Computed values

electron-attachment-induced cleavage of vapor-phase HfCl4(CO) into neutral HfCl3(CO) and the atomic chlorine anion | r²SCAN-D4//ωB97X-D3(BJ) (remark: not checked against measurements) | thermochemical threshold energy at 0 K 0.90 eV
the gas-phase dissociative ionization e⁻ + TaCl2(OMe) → TaCl2 + OCH3⁺ (rearranged) + 2 e⁻ | B2GP-PLYP-D3(BJ)//ωB97X-D3(BJ) (remark: not checked against measurements; a ground state's spin is unsure) | thermochemical threshold energy at 0 K 12.35 eV
reaction WF4(NH2)(g) + e⁻ → WF4(g) + NH2⁺(g) + 2e⁻ | ωB97M-V//ωB97X-D3(BJ) (remark: not checked against measurements) | thermochemical threshold energy at 0 K 14.66 eV
Ga(OH2) + H⁺ + 2e⁻ channel in the electron ionization of gas-phase GaH(OH2) | PBE0-D3(BJ)//ωB97X-D3(BJ) (remark: not checked against measurements) | thermochemical threshold energy at 0 K 16.38 eV
gas-phase dissociative ionization e⁻ + BMe2(NSi2H6) → BMe2 + NSi2H6⁺ (rearranged) + 2 e⁻ | ωB97M-V//ωB97X-D3(BJ) (remark: not checked against measurements) | thermochemical threshold energy at 0 K 11.55 eV
the gas-phase dissociative ionization e⁻ + B(CF3)Cl2 → B(CF3)Cl⁺ + Cl + 2 e⁻ | r²SCAN-D4//ωB97X-D3(BJ) (remark: not checked against measurements) | thermochemical threshold energy at 0 K 13.41 eV
MoF5⁻ formation through loss of neutral SiH3 in DEA to gaseous Mo(SiH3)F5 | PBE0-D3(BJ)//ωB97X-D3(BJ) (remark: not checked against measurements) | thermochemical threshold energy at 0 K -2.27 eV
the gas-phase ion-pair formation e⁻ + InHF2 → InF2⁺ + H⁻ + e⁻ | PBE0-D3(BJ)//ωB97X-D3(BJ) (remark: not checked against measurements) | thermochemical threshold energy at 0 K 11.23 eV
the gas-phase dissociative ionization e⁻ + RuF(CO) → Ru(CO) + F⁺ + 2 e⁻ | r²SCAN-D4//ωB97X-D3(BJ) (remark: not checked against measurements) | thermochemical threshold energy at 0 K 21.94 eV
gas-phase ion-pair formation e⁻ + Re(O)Me → ReMe⁺ + O⁻ + e⁻ | r²SCAN-D4//ωB97X-D3(BJ) (remark: not checked against measurements; includes a large, rough spin-orbit shift) | thermochemical threshold energy at 0 K 12.27 eV
gas-phase dissociative ionization e⁻ + MoCp2(OH)2 → MoCp2(OH) + OH⁺ + 2 e⁻ | PBE0-D3(BJ)//ωB97X-D3(BJ) (remark: not checked against measurements) | thermochemical threshold energy at 0 K 15.83 eV
Ru(PF3) + H⁺ + 2e⁻ channel in the electron ionization of gas-phase RuH(PF3) | ωB97M-V//ωB97X-D3(BJ) (remark: not checked against measurements) | thermochemical threshold energy at 0 K 16.27 eV
the gas-phase ion-pair formation e⁻ + PbH4 → PbH3⁺ + H⁻ + e⁻ | r²SCAN-D4//ωB97X-D3(BJ) (remark: not checked against measurements) | thermochemical threshold energy at 0 K 9.62 eV
gas-phase dissociative ionization e⁻ + Te(OMe)2 → Te(OMe)⁺ + OCH3 + 2 e⁻ | B2GP-PLYP-D3(BJ)//ωB97X-D3(BJ) (remark: not checked against measurements) | thermochemical threshold energy at 0 K 10.60 eV
gas-phase dissociative ionization e⁻ + TaCl5(thf) → TaCl5 + THF⁺ + 2 e⁻, thf: tetrahydrofuran | PBE0-D3(BJ)//ωB97X-D3(BJ) (remark: not checked against measurements) | thermochemical threshold energy at 0 K 10.11 eV
gas-phase dissociative electron attachment e⁻ + Au(PMe3) → Au⁻ + PMe3 | PBE0-D3(BJ)//ωB97X-D3(BJ) (remark: not checked against measurements) | thermochemical threshold energy at 0 K -0.61 eV
the gas-phase ion-pair formation e⁻ + PH2 → PH⁺ + H⁻ + e⁻ | CCSD(T)//ωB97X-D3(BJ) (remark: not checked against measurements) | thermochemical threshold energy at 0 K 12.65 eV
reaction S3(g) + e⁻ → S2⁺(g) + S⁻(g) + e⁻, parent molecule: trisulfur | PBE0-D3(BJ)//ωB97X-D3(BJ) (remark: not checked against measurements) | thermochemical threshold energy at 0 K 10.05 eV
the gas-phase dissociative ionization e⁻ + HfCl3(O2CH) → HfCl2(O2CH) + Cl⁺ + 2 e⁻ | r²SCAN-D4//ωB97X-D3(BJ) (remark: not checked against measurements) | thermochemical threshold energy at 0 K 18.23 eV
gas-phase dissociative ionization e⁻ + AlH2(nPr) → AlH2⁺ + nPr + 2 e⁻ | r²SCAN-D4//ωB97X-D3(BJ) (remark: not checked against measurements) | thermochemical threshold energy at 0 K 10.25 eV
gas-phase dissociative ionization e⁻ + SiMe2(SiH3) → SiMe(SiH3)⁺ + CH3 + 2 e⁻ | CCSD(T)//ωB97X-D3(BJ) (remark: not checked against measurements) | thermochemical threshold energy at 0 K 10.55 eV
dissociative electron capture by gaseous SnCl3(OH) to give SnCl2(OH)⁻ and atomic chlorine | B2GP-PLYP-D3(BJ)//ωB97X-D3(BJ) (remark: not checked against measurements) | thermochemical threshold energy at 0 K -0.31 eV
electron-attachment-induced cleavage of vapor-phase CoHCl2 into neutral CoCl2 and the atomic hydrogen anion | ωB97M-V//ωB97X-D3(BJ) (remark: not checked against measurements) | thermochemical threshold energy at 0 K 0.32 eV
e + Nb(SH) → Nb+ + SH- + e (ion-pair production, gas phase) | PBE0-D3(BJ)//ωB97X-D3(BJ) (remark: not checked against measurements; an atom's spin-orbit lowering may be too small) | thermochemical threshold energy at 0 K 8.23 eV
the gas-phase dissociative ionization e⁻ + norbornadiene → C7H7⁺ (SMILES C1=CC2C=C[C]1C2) + H + 2 e⁻, parent molecule: bicyclo[2.2.1]hepta-2,5-diene | B2GP-PLYP-D3(BJ)//ωB97X-D3(BJ) (remark: this method's mean absolute error is over its lab check's limit) | thermochemical threshold energy at 0 K 11.85 eV
the gas-phase dissociative electron attachment e⁻ + Se(OH)(OiPr) → Se(OiPr)⁻ + OH | B2GP-PLYP-D3(BJ)//ωB97X-D3(BJ) (remark: not checked against measurements) | thermochemical threshold energy at 0 K 1.02 eV
gas-phase EI fragmentation Ru(O)H2 + e⁻ → [Ru(O)H]⁺ + H + 2e⁻ | PBE0-D3(BJ)//ωB97X-D3(BJ) (remark: not checked against measurements; a ground state's spin is unsure) | thermochemical threshold energy at 0 K 11.83 eV
PdH(g) + e⁻ → Pd⁻(g) + H(g) | ωB97M-V//ωB97X-D3(BJ) (remark: not checked against measurements) | thermochemical threshold energy at 0 K 1.94 eV
electron-impact ion-pair formation of C⁺ and I⁻ from gas-phase CI | r²SCAN-D4//ωB97X-D3(BJ) (remark: not checked against measurements) | thermochemical threshold energy at 0 K 11.55 eV
the gas-phase ion-pair formation e⁻ + LuBr → Lu⁺ + Br⁻ + e⁻ | B2GP-PLYP-D3(BJ)//ωB97X-D3(BJ) (remark: not checked against measurements) | thermochemical threshold energy at 0 K 6.98 eV
gas-phase dissociative ionization e⁻ + Si(NMe2)3(OMe) → Si(NMe2)3 + OCH3⁺ (rearranged) + 2 e⁻ | r²SCAN-D4//ωB97X-D3(BJ) (remark: not checked against measurements) | thermochemical threshold energy at 0 K 12.24 eV
SiN(g) + e⁻ → Si⁻(g) + N(g), parent molecule: silicon mononitride | PBE0-D3(BJ)//ωB97X-D3(BJ) (remark: not checked against measurements) | thermochemical threshold energy at 0 K 2.96 eV